First-principles data

- CaAgO2 [P4/mmm]: hybrid DFT (HSE06) near-Fermi-level density of states (DOS, window half-width ≈ 0.2 eV) 0.128 states/eV per atom